First-principles data

1. trigonal iron scandium fluoride (Fe2ScF9) (P-3m1, trigonal): r2SCAN+U (remark: without LO-TO splitting) highest Γ-point phonon frequency 667 cm⁻¹
2. orthorhombic lanthanum metaphosphate (C2221, orthorhombic): DFT (r2SCAN) (remark: without LO-TO splitting) highest Γ-point phonon frequency 1267 cm⁻¹
3. KN2SO2F5 (P21/m): r2SCAN+rVV10 (remark: has imaginary modes; without LO-TO splitting) highest Γ-point phonon frequency 1435 cm⁻¹
4. monoclinic MoKP2O7 (P21/c, monoclinic): r2SCAN+U (remark: without LO-TO splitting) highest Γ-point phonon frequency 1255 cm⁻¹
5. monoclinic cesium ruthenium oxide (Cs4RuO4) (C2/m, monoclinic): r2SCAN+rVV10 (remark: without LO-TO splitting) highest Γ-point phonon frequency 687 cm⁻¹
6. tetragonal silver copper vanadium selenide (AgCu2VSe4) (P-42m, tetragonal): DFT (r2SCAN) (remark: without LO-TO splitting) highest Γ-point phonon frequency 340 cm⁻¹
7. orthorhombic neptunium triiodide (Cmcm, orthorhombic): r2SCAN+rVV10 (remark: without LO-TO splitting) highest Γ-point phonon frequency 130 cm⁻¹
8. cubic In4GeS4 (Pa-3, cubic): DFT (r2SCAN) (remark: without LO-TO splitting) highest Γ-point phonon frequency 327 cm⁻¹